First-principles data

At the r²SCAN level, intermetallic Ta2FeAl3 (P63/mmc) shows a magnetic polarization (J = μ_0M) from r2SCAN of 0.00 T.

According to r²SCAN, iron ruthenium oxide (Fe7RuO12) (P1) has a magnetic polarization (J = μ_0M) from r2SCAN of 0.23 T.